compound; symmetry; case; theory; remark; result
CuRbTe3; #15; -; r2SCAN; -; "lattice constant a 7.746 Å; lattice constant b 10.86 Å; lattice constant c 7.957 Å"
Ta4SrO11; #182; yttrium dopant on a tantalum site (YTa) (site 1 of 2), site fraction 1/8; r2SCAN; -; "lattice constant a 6.422 Å; lattice constant c 12.47 Å; mean distance from the doped site to its 6 nearest neighbours 2.267 Å; change in volume per atom 6.083 %"
CuHfNS; R-3m; -; r2SCAN; -; "lattice constant a 3.634 Å; lattice constant c 29.39 Å; density 8.538 g/cm³; mean distance to the nearest neighbour 2.233 Å; shortest distance between two atoms 2.140 Å"
CsCl-type GaCo; -; cadmium dopant on a gallium site (CdGa), site fraction 1/16; PBEsol; -; "lattice constant a 2.855 Å; mean distance from the doped site to its 8 nearest neighbours 2.556 Å; change in volume per atom 1.568 %"
ZnSr4; #221; aluminum dopant on a zinc site (AlZn), site fraction 1/8; r2SCAN; -; "lattice constant a 6.324 Å; mean distance from the doped site to its 6 nearest neighbours 3.190 Å; change in volume per atom 0.858 %"
PuCu2Si2; I4/mmm; Ag substituting for Cu, 1 in 10; PBEsol; not the ground state; "lattice constant a 3.960 Å; lattice constant c 9.951 Å; mean distance from the doped site to its 4 nearest neighbours 2.471 Å; change in volume per atom 1.802 %"
H4MnO2Br2; #12; -; r2SCAN; not the ground state; "lattice constant a 7.809 Å; lattice constant b 8.951 Å; lattice constant c 3.887 Å"
PdV2; #69; -; r2SCAN; -; "lattice constant a 4.299 Å; lattice constant b 4.302 Å; lattice constant c 9.046 Å; density 8.268 g/cm³; mean distance to the nearest neighbour 2.566 Å; mean distance from V to its 14 nearest neighbours 2.792 Å"
AgPd2W; #123; -; r2SCAN; -; "lattice constant a 2.795 Å; lattice constant c 7.952 Å; density 13.49 g/cm³; mean distance to the nearest neighbour 2.745 Å; shortest distance between two atoms 2.729 Å"
ordered Sn0.25Si0.25Ge0.5; #115; antimony dopant on a tin site (SbSn) (site 1 of 2), 12.5% Sb-doped; r2SCAN; -; "lattice constant a 4.129 Å; lattice constant c 23.43 Å; mean distance from the doped site to its 4 nearest neighbours 2.657 Å; change in volume per atom 0.576 %"
rhombohedral LaAlO3; -; Bi substituting for Al, 1 in 8; r2SCAN; -; "lattice constant a 5.510 Å; lattice constant c 13.35 Å; mean distance from the doped site to its 6 nearest neighbours 2.228 Å; change in volume per atom 7.260 %"
La2Ni2Au; Cmmm; Ba substituting for La, 25% Ba; r2SCAN; -; "lattice constant a 4.042 Å; lattice constant b 13.94 Å; lattice constant c 3.958 Å; mean distance from the doped site to its 10 nearest neighbours 3.215 Å; change in volume per atom 3.998 %"
Sc3RhGa3Si2; P-62m; -; r2SCAN; -; "lattice constant a 6.569 Å; lattice constant c 4.035 Å; density 5.540 g/cm³; mean distance to the nearest neighbour 2.606 Å; shortest distance between two atoms 2.530 Å"
Pd3K2Te4; #69; -; HSE06; -; "lattice constant a 6.705 Å; lattice constant b 11.89 Å; lattice constant c 14.03 Å; density 5.391 g/cm³; mean distance to the nearest neighbour 2.888 Å; shortest distance between two atoms 2.617 Å"
SbSeCl; -; iodine dopant on a selenium site (ISe) in a sheet, site fraction 1/10; PBEsol; -; "lattice constant a 3.995 Å; lattice constant b 13.46 Å; height between the outermost atoms 3.716 Å; mean distance from the doped site to its 3 nearest neighbours 3.116 Å; change in area per atom 2.163 %"
GaIr7; #225; zinc dopant on a gallium site (ZnGa), site fraction 1/4; r2SCAN; -; "lattice constant a 7.680 Å; mean distance from the doped site to its 12 nearest neighbours 2.719 Å; change in volume per atom -0.116 %"
SnFrTe3; #2; -; r2SCAN; -; "lattice constant a 7.845 Å; lattice constant b 8.321 Å; lattice constant c 8.518 Å"
inverse Heusler CoMn2Ge; #216; molybdenum dopant on a cobalt site (MoCo), site fraction 1/8; PBEsol; doubtful; "lattice constant a 5.682 Å; mean distance from the doped site to its 8 nearest neighbours 2.518 Å; change in volume per atom 1.827 %"
CoY3Te; #11; -; PBEsol; -; "lattice constant a 7.994 Å; lattice constant b 3.875 Å; lattice constant c 8.349 Å; density 6.061 g/cm³; mean distance to the nearest neighbour 2.823 Å; β of the conventional cell 106.2 °"
ordered In0.5Ga0.5P; #8; tin dopant on an indium site (SnIn) (site 1 of 2), 12.5% Sn-doped; r2SCAN; -; "lattice constant a 13.29 Å; lattice constant b 4.003 Å; lattice constant c 7.034 Å; mean distance from the doped site to its 4 nearest neighbours 2.570 Å; change in volume per atom 0.914 %"
chalcopyrite magnesium germanium arsenide; -; silver dopant on a germanium site (AgGe), site fraction 1/8; r2SCAN; -; "lattice constant a 5.956 Å; lattice constant c 11.20 Å; mean distance from the doped site to its 4 nearest neighbours 2.546 Å; change in volume per atom 0.715 %"
β-mercuric sulfide; #216; vanadium dopant on a mercury site, site fraction 1/27; r2SCAN; -; "lattice constant a 5.920 Å; mean distance from the doped site to its 4 nearest neighbours 2.335 Å; change in volume per atom -0.490 %"
Pd2B; #58; nickel dopant on a palladium site (NiPd), 12.5% Ni-doped; r2SCAN; -; "lattice constant a 4.672 Å; lattice constant b 5.075 Å; lattice constant c 3.121 Å; mean distance from the doped site to its 3 nearest neighbours 1.991 Å; change in volume per atom -2.840 %"
Cd2HgZnTe4; R3m; -; r2SCAN; -; "lattice constant a 4.556 Å; lattice constant c 44.86 Å"
Ga7P2Sb5; #8; -; r2SCAN; -; "lattice constant a 7.285 Å; lattice constant b 4.206 Å; lattice constant c 24.18 Å"
PdPt2IrSi4; #6; germanium dopant on a silicon site (GeSi) (site 4 of 4), 6.25% Ge-doped; r2SCAN; -; "lattice constant a 5.546 Å; lattice constant b 3.557 Å; lattice constant c 6.029 Å; mean distance from the doped site to its 8 nearest neighbours 2.627 Å; change in volume per atom 0.585 %"
CrB-type yttrium monosilicide; -; platinum dopant on an yttrium site (PtY), 12.5% Pt-doped; r2SCAN; -; "lattice constant a 4.295 Å; lattice constant b 10.44 Å; lattice constant c 3.821 Å; mean distance from the doped site to its 7 nearest neighbours 2.876 Å; change in volume per atom -1.573 %"
GaRh2LaGe; #107; zinc dopant on a gallium site (ZnGa), site fraction 1/5; r2SCAN; -; "lattice constant a 4.253 Å; lattice constant c 10.37 Å; mean distance from the doped site to its 5 nearest neighbours 2.545 Å; change in volume per atom -0.161 %"
Al2GaLa5; #140; -; r2SCAN; -; "lattice constant a 8.659 Å; lattice constant c 12.81 Å"
Al5In2As7; #8; zinc dopant on an aluminum site (ZnAl) (site 2 of 5), site fraction 1/15; r2SCAN; -; "lattice constant a 13.59 Å; lattice constant b 4.084 Å; lattice constant c 12.31 Å; mean distance from the doped site to its 4 nearest neighbours 2.453 Å; change in volume per atom -0.099 %"
cubic magnesium hexafluorozirconate; -; lutetium dopant on a zirconium site (LuZr), site fraction 1/4; r2SCAN; -; "lattice constant a 8.018 Å; mean distance from the doped site to its 6 nearest neighbours 2.081 Å; change in volume per atom 1.425 %"
Li3NbO4 (lithium orthoniobate); #13; lead dopant on a lithium site (PbLi) (site 2 of 3), site fraction 1/12; HSE06; -; "lattice constant a 5.314 Å; lattice constant b 6.230 Å; lattice constant c 5.190 Å; mean distance from the doped site to its 6 nearest neighbours 2.428 Å; change in volume per atom 10.46 %"